Simulation summary

PET-OMat-S (machine-learned potential) predicts that Be2ZnSe3 (Cc) (+1.2% biaxial strain in the (001) plane) has an energy relative to the unstrained cell of 2.672 meV/atom and a mean in-plane stress, positive in tension of 1.808 GPa.
HSE06 predicts that CsAlSe₃ (Cc, no. 9) (biaxially strained by +0.8% in the (001) plane) (remark: doubtful: two programs disagree under PBEsol) has a volume of 35.4 Å³/atom.